Calculations on YCu12 [I4/mmm, tetragonal] with r²SCAN yield a mean Bader charge (Y) of 1.78 e and a mean Bader charge (Cu) of -0.15 e.

Calculations on YPd14Bi [P4/mmm] with r²SCAN yield a mean Bader charge (Y) of 1.73 e, a mean Bader charge (Pd) of -0.17 e and a mean Bader charge (Bi) of 0.70 e.

With r²SCAN, we obtain for BeThN2 [Cmcm, orthorhombic] a mean Bader charge (Be) of 1.70 e, a mean Bader charge (Th) of 2.43 e and a mean Bader charge (N) of -2.07 e.

Calculations on Na2TiO2S [C2/c, monoclinic] with r²SCAN yield a mean Bader charge (Na) of 0.87 e, a mean Bader charge (Ti) of 2.17 e, a mean Bader charge (O) of -1.28 e and a mean Bader charge (S) of -1.36 e.

With r²SCAN, we obtain for CsMgH3 [R-3m, rhombohedral] a mean Bader charge (Cs) of 0.77 e, a mean Bader charge (Mg) of 1.66 e and a mean Bader charge (H) of -0.81 e.

With r²SCAN, we obtain for Mg14CrCu [P-6m2, hexagonal] a mean Bader charge (Cr) of -4.02 e and a mean Bader charge (Cu) of -2.68 e.

Calculations on Mn3Ni9Ga4 [P4/mmm, tetragonal] with r²SCAN yield a mean Bader charge (Mn) of 0.64 e, a mean Bader charge (Ni) of -0.32 e and a mean Bader charge (Ga) of 0.23 e.

With r2SCAN+rVV10, we obtain for C16H15AgN4O3S [P-1] a mean Bader charge (Ag) of 0.67 e, a mean Bader charge (C) of 0.13 e, a mean Bader charge (O) of -1.42 e, a mean Bader charge (N) of -0.80 e, a mean Bader charge (H) of 0.09 e and a mean Bader charge (S) of 3.38 e.

With r2SCAN+U, we obtain for LaCoB3O7 [Cmme, orthorhombic] a mean Bader charge (La) of 2.27 e, a mean Bader charge (Co) of 1.39 e, a mean Bader charge (B) of 2.43 e and a mean Bader charge (O) of -1.56 e.

Calculations on TiCoPt2 [I4/mmm, tetragonal] with r²SCAN yield a mean Bader charge (Ti) of 1.61 e, a mean Bader charge (Co) of 0.28 e and a mean Bader charge (Pt) of -0.94 e.

With r²SCAN, we obtain for Zr4Rh7Si6 [Im-3m, cubic] a mean Bader charge (Zr) of 1.78 e, a mean Bader charge (Rh) of -1.06 e and a mean Bader charge (Si) of 0.05 e.

Calculations on Sc3TaAl8 [R3m, rhombohedral] with r²SCAN yield a mean Bader charge (Sc) of 1.37 e, a mean Bader charge (Ta) of -0.05 e and a mean Bader charge (Al) of -0.51 e.

With r²SCAN, we obtain for Zr5Sn3Se [P6_3/mcm, hexagonal] a mean Bader charge (Zr) of 1.21 e, a mean Bader charge (Sn) of -1.58 e and a mean Bader charge (Se) of -1.33 e.

With r²SCAN, we obtain for LaCu3S3 [P-31m, trigonal] a mean Bader charge (La) of 1.77 e, a mean Bader charge (Cu) of 0.48 e and a mean Bader charge (S) of -1.07 e.

With r²SCAN, we obtain for YSc2ZrO [P4/mmm, tetragonal] a mean Bader charge (Y) of 1.01 e, a mean Bader charge (Sc) of 1.05 e, a mean Bader charge (Zr) of -1.54 e and a mean Bader charge (O) of -1.56 e.

With r²SCAN, we obtain for Sc8As3PSe4 [R-3m, rhombohedral] a mean Bader charge (Sc) of 1.65 e, a mean Bader charge (As) of -1.82 e, a mean Bader charge (P) of -1.96 e and a mean Bader charge (Se) of -1.44 e.